At the r2SCAN+rVV10 level, As2Rb3Tl3 (Cmcm, #63) shows a field gradient Vzz (As) of -9.03 ×10²¹ V/m², a field gradient's asymmetry (As) of 0.54, a quadrupole coupling size (As) of 67.9 MHz and a highest NQR line (As) of 35.6 MHz.

According to r2SCAN, Ca5Cu3 (I4/mcm) has a mean Bader basin volume (Ca) of 17.9 Å³ and a mean Bader basin volume (Cu) of 41.8 Å³.

At the r2SCAN level, As2HfSb2Ti3 (P3m1, #156) shows an electrons per atom (filled shells, Hf 5d) of 3.2, a band centre from the Fermi level (filled shells, Hf 5d) of -3.05 eV, an electrons per atom (filled shells, Ti 3d) of 3.0, a band centre from the Fermi level (filled shells, Ti 3d) of -2.17 eV, an electrons per atom (filled shells, Sb 5s) of 1.6 and a band centre from the Fermi level (filled shells, Sb 5s) of -9.86 eV.

According to r2SCAN+rVV10, Ba6Bi3As (P21/c) has an electrons per atom (filled shells, Ba 5p) of 6.0, a band centre from the valence band top (filled shells, Ba 5p) of -13.40 eV, an electrons per atom (filled shells, Bi 6s) of 1.8, a band centre from the valence band top (filled shells, Bi 6s) of -9.19 eV, an electrons per atom (filled shells, Bi 6p) of 4.9 and a band centre from the valence band top (filled shells, Bi 6p) of -0.65 eV.

According to r2SCAN, Ca4GePd3 (Pmm2, #25) has a colour CIELAB (L*) of 76, a colour CIELAB (a*) of -6, a colour CIELAB (b*) of 5 and a colour CIELAB (C*) of 7.

At the r2SCAN level, Ir2La3Zn4 (C2/m, #12) shows a theoretical band gap with spin-orbit coupling of 0.00 eV.

At the r2SCAN level, N8Ti7W (Fm-3m, #225) shows a theoretical band gap of 0.00 eV.

At the r2SCAN level, As4FeMn3 (P2/m, #10) shows a states at the Fermi level per eV per atom of its element (Mn 3d) of 0.31, a states at the Fermi level per eV per atom of its element (Fe 3d) of 0.98, a states at the Fermi level per eV per atom of its element (As 4s) of 0.025 and a states at the Fermi level per eV per atom of its element (As 4p) of 0.30.

According to r2SCAN, Cu3La2MgZn4 (P-4m2, #115) has a formation energy of -0.23 eV per atom.

At the r2SCAN+rVV10 level, GaI4La (C2/m, #12) shows a field gradient Vzz (La) of -8.32 ×10²¹ V/m², a field gradient's asymmetry (La) of 0.31, a quadrupole coupling size (La) of 41.4 MHz, a highest NQR line (La) of 8.79 MHz, a field gradient Vzz (Ga) of 1.60 ×10²¹ V/m² and a field gradient's asymmetry (Ga) of 0.21.

At the r2SCAN level, Ca3Pd7Si4 (C2/m, #12) shows a reflectance (450 nm) of 50 %, a reflectance (550 nm) of 54 %, a reflectance (633 nm) of 56 % and a reflectance (650 nm) of 57 %.

At the r2SCAN level, AuLa2Pd2 (P4/mbm, #127) shows a plasma frequency of 3.80 eV, a rms Fermi velocity of 4.18 ×10⁵ m/s, a resistivity times mean free path of 15.3 ×10⁻¹⁶ Ω m², a lowest plasma frequency of 3.73 eV, a highest plasma frequency of 3.95 eV and a resistivity times mean free path along best axis of 13.7 ×10⁻¹⁶ Ω m².

At the r2SCAN+rVV10 level, CdNpRbTe3 (P2_1/m, #11) shows an electron mass (along b) of 0.19 m_e, an electron mass (along a) of 1.0 m_e and an electron mass (normal to the ab plane) of 5.2 m_e.

According to r2SCAN, barium vanadium sulfide (Cmc2_1, #36) has a hole mass (along c) of 3.0 m_e, a hole mass (along b) of 5.5 m_e and a hole mass (along a) of 15 m_e.

At the r2SCAN level, MgMn2Zr3 (P4/mmm, #123) shows a unscreened plasma energy of free electrons of 4.26 eV, a least unscreened plasma energy over polarisations of 3.61 eV, a lowest plasmon of 14.59 eV, a plasmonic quality −ε1/ε2 at 633 nm of 0.22, a sunlight absorbed by an opaque piece of 40 % and a daylight through a 10 nm film of 25 %.

According to r2SCAN, AuInSr2 (P4/mmm, #123) has a states at the Fermi level of 0.66 per eV per atom.